GeO2 [C2/m], on the lattice of TiO2
functional: SevenNet-l3i5 (machine-learned potential)
VRH shear modulus G: 30.24 GPa
polycrystalline Young's modulus (Hill): 74.00 GPa
expt.: unstrained GeO2 (amorphous): shear modulus = 18 GPa; unstrained GeO2 (amorphous, vitreous): Young's modulus = 45 GPa (77 K)

PtTe2 (platinum ditelluride) [Pa-3]
functional: PBEsol
remark: doubtful
VRH shear modulus G: 38.51 GPa
polycrystalline Young's modulus (Hill): 103.4 GPa
C11: 155.8 GPa
C12: 85.67 GPa
C44: 40.98 GPa
Poisson's ratio (Hill): 0.342

ZnMnO2 [Cm]
functional: MACE-MPA-0 (machine-learned potential)
remark: doubtful
VRH shear modulus G: 31.44 GPa
polycrystalline Young's modulus (Hill): 86.80 GPa
Poisson's ratio (Hill): 0.381
isotropic aggregate VP: 5.838 km/s
vt (polycrystal): 2.564 km/s
Debye temperature from elastic constants: 364.5 K

Ni2PdZrSi4 [Pm]
functional: PET-OMat-S (machine-learned potential)
VRH shear modulus G: 51.20 GPa
polycrystalline Young's modulus (Hill): 136.6 GPa
Poisson's ratio (Hill): 0.334
isotropic aggregate VP: 5.772 km/s
vt (polycrystal): 2.881 km/s
Debye temperature from elastic constants: 395.7 K